Simulation summary

1. Sr2GaSbO6 (I4/m), (100) surface: r2SCAN meta-GGA semilocal ionisation energy 7.02 eV, semilocal electron affinity 4.77 eV